crystal & symmetry & case & method & result \\
\hline
hafnium niobium phosphide (HfNb$_{2}$P) & Cmcm, no. 63 & biaxially strained by +4.5% in the (001) plane & PET-OMat-S (machine-learned potential) & average volume per atom 18.5 Å³/atom \\
intermetallic Rh$_{2}$Pd$_{3}$ & R$\bar{3}$m, no. 166 & - & PET-OMat-S (machine-learned potential) & G$_{VRH}$ 68.55 GPa; Young's modulus (Voigt–Reuss–Hill average) 182.9 GPa; c$_{11}$ 302.5 GPa; c$_{12}$ 139.2 GPa; c$_{13}$ 115.2 GPa; c$_{33}$ 309.5 GPa \\
silver palladium selenide (Ag$_{2}$PdSe$_{2}$) & Cmc2$_{1}$, no. 36 & - & DFT (r2SCAN) & ΔH$_{f}$ -0.22 eV/atom \\
magnesium cadmium iodide (Mg$_{2}$CdI$_{6}$) & C2/m, no. 12 & pressure: 4 GPa & DSH & theoretical band-gap energy 3.89 eV \\